Calculated properties

- Zr3Pt4As4 (space group I-42m, no. 121): r²SCAN harmonic mean of the directional hole effective masses 0.281 m0
- Fr2AsOCl4F (space group I4mm, no. 107): GGA-PBEsol (remark: doubtful) harmonic mean of the directional hole effective masses 5.507 m0
- CsTlSnF6 (space group P312, no. 149): vdW-DF3-opt2 harmonic mean of the directional hole effective masses 4.957 m0
- NaTl2TaO4 (space group Cm, no. 8): r²SCAN harmonic mean of the directional hole effective masses 1.295 m0
- SrGe2BrCl5 (space group Cm, no. 8): HSE (remark: doubtful) harmonic mean of the directional hole effective masses 1.642 m0
- SrLaAuSTe2 (space group Cmcm, no. 63): r2SCAN+rVV10 harmonic mean of the directional hole effective masses 0.394 m0
- Ca2AgSb (space group Fm-3m): TASK (remark: doubtful: the gap is so narrow that the bands may be inverted) harmonic mean of the directional hole effective masses 0.036 m0
- CsNaK2I4 (space group P2/m): r²SCAN harmonic mean of the directional hole effective masses 1.132 m0
- Mg5SSe4 (space group Immm): r²SCAN harmonic mean of the directional hole effective masses 0.599 m0, GH 48.72 GPa, isotropic Young's modulus in the Voigt–Reuss–Hill (VRH) scheme 118.5 GPa, Poisson's ratio from the Hill-averaged bulk and shear moduli 0.216, vL (polycrystal) 5.844 km/s
- InSbS (space group P21/m): vdW-DF2 harmonic mean of the directional hole effective masses 0.608 m0
- CsInH4 (space group F-43m, no. 216): r²SCAN harmonic mean of the directional hole effective masses 1.246 m0
- Al5P2As3 (space group R3m, no. 160): GGA-PBEsol harmonic mean of the directional hole effective masses 0.289 m0, GH 41.91 GPa, isotropic Young's modulus in the Voigt–Reuss–Hill (VRH) scheme 106.6 GPa, elastic stiffness c11 141.8 GPa, elastic stiffness c12 50.12 GPa
- CuHg2GaTeS3 (space group P1): HSE harmonic mean of the directional hole effective masses 0.274 m0, mixing energy relative to CuHg2GaTe4 and CuHg2GaS4 in the I-4 structure 25.18 meV per atom
- B4N3P (space group Cm, no. 8): r²SCAN harmonic mean of the directional hole effective masses 0.309 m0
- Rb4BeP2 (space group R-3m, no. 166): r2SCAN+D3(BJ)-ATM harmonic mean of the directional hole effective masses 1.914 m0
- PtSn2S3Se3 (space group P3m1, no. 156): r²SCAN harmonic mean of the directional hole effective masses 1.231 m0